First-principles data

hybrid DFT (HSE06) run on KRh2As2 (I4/mmm) (remark: doubtful: it includes the strain energy of another functional's geometry) finished: E_form = -0.76 eV per atom